Crystal, Theory, Valence offset (film less substrate) [eV], Conduction offset (film less substrate) [eV]
K3Sb (10-10)/CuGaSe2 (101), r²SCAN+rVV10 with HSE06 band edges, 0.828, 0.332